Calculated properties

- As1 C1 Hf1 Ti1 (P3m1, trigonal): PET-MAD-S 1.6 (machine-learned potential) (remark: without LO-TO splitting) ω_max(Γ) 558 1/cm
- Li1 Rb1 Se1 (P4/nmm, tetragonal): DFT (PBEsol) (remark: without LO-TO splitting) ω_max(Γ) 358 1/cm